compound, symmetry, method, result
MgTeO3, R-3, vdW-DF3-opt2, E_exf 16.1 meV/Å²
AlSbO₃, No. 148, optB86b-vdW, E_exf 16.0 meV/Å²
zirconium silicate, No. 166, r²SCAN+D4, E_exf 16.7 meV/Å²
Hf₃Sn₂Se₈, No. 166, r²SCAN+rVV10, E_exf 16.8 meV/Å²
tin selenohypodiphosphate, No. 12, optB86b-vdW, E_exf 20.8 meV/Å²
zinc phosphorus trisulfide, No. 2, r²SCAN+rVV10, E_exf 15.7 meV/Å²
CsRbO, No. 166, r²SCAN+rVV10, E_exf 12.0 meV/Å²
NbWO₃Br₅, No. 1, vdW-DF3-opt2, E_exf 11.9 meV/Å²
ZrBrCl, No. 164, r²SCAN+rVV10, E_exf 16.7 meV/Å²
LiCu₂TaSe₄, No. 121, vdW-DF-cx, E_exf 19.5 meV/Å²
BePO₃F, No. 4, r²SCAN+rVV10, E_exf 15.1 meV/Å²
LiInP₂Se₆, No. 5, vdW-DF-cx, E_exf 18.0 meV/Å²; depth of the highest occupied state below the vacuum level in an isolated layer 5.78 eV; net magnetic moment per unit area of a freestanding monolayer 0 μB per nm²; calculated difference between the minimum direct gap and the fundamental band gap of the freestanding monolayer 0.23 eV; calculated band gap increase from bulk to freestanding monolayer 0.28 eV
Sc₂SI₂, No. 166, r²SCAN+rVV10, E_exf 15.7 meV/Å²; depth of the highest occupied state below the vacuum level in an isolated layer 3.83 eV; net magnetic moment per unit area of a freestanding monolayer 0 μB per nm²; calculated band gap increase from bulk to freestanding monolayer 0.00 eV; work function difference ΔΦ between the two faces of a free-standing layer 0.00 eV
copper(I) bromide, No. 129, r²SCAN, E_exf 4.4 meV/Å²
TlOCl, R-3m, rev-vdW-DF2, E_exf 13.4 meV/Å²; electron affinity χ of an isolated single layer 7.03 eV
Ir₃TeBr₇, No. 156, r²SCAN+rVV10, E_exf 15.0 meV/Å²